DFT results

With anisotropic Eliashberg theory in r2SCAN, we obtain for Ho4SnTe3 (space group I4/mmm) a Tc (anisotropic Eliashberg, r2SCAN) of 0.0 K.

With anisotropic Eliashberg theory in r2SCAN, we obtain for Heusler AlNi₂Zr a Tc (anisotropic Eliashberg, r2SCAN) of 6.6 K.

With anisotropic Eliashberg theory in r2SCAN, we obtain for C₃SiTi₄ (space group P6₃/mmc, hexagonal) a Tc (anisotropic Eliashberg, r2SCAN) of 2.5 K.

With anisotropic Eliashberg theory in r2SCAN, we obtain for Be₃N₆Ti₄ (space group R3m, rhombohedral) a Tc (anisotropic Eliashberg, r2SCAN) of 5.2 K.

Calculations on La₆S₈Y (space group Fm3̄m, cubic) with anisotropic Eliashberg theory in r2SCAN yield a Tc (anisotropic Eliashberg, r2SCAN) of 0.0 K.

With anisotropic Eliashberg theory in r2SCAN, we obtain for lutetium nickel borocarbide (LuNi₂B₂C) (space group I4/mmm, tetragonal) a Tc (anisotropic Eliashberg, r2SCAN) of 21.8 K. Experiment gives it a superconducting temperature of 16.1 K.

Calculations on C₄W₉ (space group R32, rhombohedral) with anisotropic Eliashberg theory in r2SCAN yield a Tc (anisotropic Eliashberg, r2SCAN) of 3.2 K.

Calculations on C₆Hf₅V (space group C2/m, monoclinic) with anisotropic Eliashberg theory in r2SCAN yield a Tc (anisotropic Eliashberg, r2SCAN) of 5.0 K.